DFT results

AM05 run on In2Al6AsSb7 in P3m1, #156, Sn on the Sb site (site 6 of 7), on 1 of 28 sublattice sites (remark: doubtful) finished: total magnetic moment per cell = 0.000 μB, largest local spin magnetic moment μ_spin = 0.000 μB
vdW-DF run on La2WO6 in P21/c, #14, N on the O site (site 2 of 3), on 1 of 24 sublattice sites finished: total magnetic moment per cell = 1 μB, largest local spin magnetic moment μ_spin = 0.822 μB
r2SCAN+D3(BJ)-ATM run on Rb2Ag2GeS4 in C2/c, #15, P on the S site (site 2 of 2), on 1 of 16 sublattice sites finished: total magnetic moment per cell = 1 μB, largest local spin magnetic moment μ_spin = 0.330 μB
HLE17 run on CdZn2O3 in P21, #4, neutral vacant Zn site (site 1 of 2), 24-site supercell finished: total magnetic moment per cell = 1.988 μB, largest local spin magnetic moment μ_spin = 0.451 μB